[r²SCAN] tetragonal Al6CrTi in P4/mmm, No. 123: formation energy = -0.31 eV per atom
[optB86b-vdW] orthorhombic SnLaBr5 in Amm2, No. 38: formation energy = -1.45 eV per atom
[r²SCAN] orthorhombic Mn3SrBaAs4 in Amm2, No. 38: formation energy = -0.97 eV per atom
[r2SCAN+U] monoclinic FeNdBa2O5 in P21/m, No. 11: formation energy = -2.83 eV per atom
[r²SCAN] Ta2WRu5B2 in P4/mbm: formation energy = -0.45 eV per atom
[r²SCAN] triclinic CoAgCs3O4 in P1, No. 1: formation energy = -1.18 eV per atom
[r²SCAN] rhombohedral LuAlH3F9 in R3, No. 146: formation energy = -3.02 eV per atom
[r2SCAN+rVV10] orthorhombic AlLiSe2 in Pna21, No. 33: formation energy = -1.25 eV per atom
[r²SCAN] rhombohedral AlHg3F6 in R-3m, No. 166: formation energy = -2.24 eV per atom
[r²SCAN] tetragonal CoSe in P4/nmm, No. 129: formation energy = -0.22 eV per atom; vs experiment: CoSe (P63/mmc): formation enthalpy = -14.6 kcal/mol (298 K)
[r²SCAN] monoclinic WPbRa2O6 in C2/m, No. 12: formation energy = -2.49 eV per atom
[r²SCAN] AuCdAl in P4/nmm: formation energy = -0.32 eV per atom
[r2SCAN+rVV10] orthorhombic Cr2La2N3F3 in Pmc21, No. 26: formation energy = -2.33 eV per atom
[r²SCAN] NbFeCo4Al2 in P4/mmm: formation energy = -0.39 eV per atom
[r2SCAN+U] NbV2O6 in Pc: formation energy = -2.70 eV per atom
[r2SCAN+rVV10] trigonal PbGeO3 in P-31c, No. 163: formation energy = -1.69 eV per atom
[PBE] rhombohedral Ga4Ag4Mg in R3c, No. 161: formation energy = -0.02 eV per atom
[r2SCAN+U] Hg2V3F12 in C2/m: formation energy = -2.68 eV per atom
[PBE] orthorhombic Ti2LaNaO6 in Pmma, No. 51: formation energy = -3.03 eV per atom
[HSE06] Fr2Zn3S4 in Ibam: formation energy = -1.07 eV per atom
[r2SCAN+rVV10] monoclinic K3Si3B11 in Cm, No. 8: formation energy = -0.05 eV per atom
[PBE0] cryolithionite (Al2Li3Na3F12): formation energy = -3.35 eV per atom
[r²SCAN] monoclinic AlB2AsO6 in C2, No. 5: formation energy = -2.38 eV per atom
[r2SCAN+U] MgMn2SeF4 in P-4m2: formation energy = -2.73 eV per atom
[PBE] orthorhombic PtNiMn in Pmma, No. 51: formation energy = -0.27 eV per atom
[r²SCAN] triclinic SrBaB2O5 in P-1, No. 2: formation energy = -3.00 eV per atom
[r²SCAN] rhombohedral MnNiN2 in R-3m, No. 166: formation energy = -0.17 eV per atom
[r2SCAN+rVV10] triclinic Ga2LiBrCl6 in P1, No. 1: formation energy = -1.47 eV per atom
[r2SCAN+rVV10] NaPt2AlO6 in C2/m: formation energy = -1.52 eV per atom
[r²SCAN] KPd2P2 in I4/mmm: formation energy = -0.49 eV per atom
[r²SCAN] orthorhombic Ru3Gd2Ge5 in Ibam, No. 72: formation energy = -0.66 eV per atom
[HSEsol] monoclinic CuPS in Cc, No. 9: formation energy = -0.33 eV per atom